DFT results

intermetallic SnAl₆ (C2/m)
functional: PBEsol
remark: doubtful: the k-mesh, or the interpolation on it, may be too coarse
mean density of states in a window of roughly ±0.2 eV centred on E_F: 0.439 states/eV per atom

K2CdHgCl6 (P4/mmm)
functional: PBE
V/N: 28.9 Å³ per atom

Pt₃PdGe₂Si₂ (Pm)
functional: r2SCAN
mean density of states in a window of roughly ±0.2 eV centred on E_F: 0.246 states/eV per atom

LuYSi₂O₇ (C2), uniaxial strain ∥ [001]: +1.6%
functional: TPSS
hole effective mass m_h* harmonically averaged over directions: 2.660 m_0
strain energy E_s: 0.169 meV/atom
uniaxial stress (+ tensile, − compressive): 2.029 GPa